Calculated properties

compound & symmetry & case & method & distance from the W atom to its nearest neighbour, O (charge -2) [Å] \\
\hline
MgAl2O4 spinel & Fd-3m & interstitial W & DFT-r2SCAN & 2.00 \\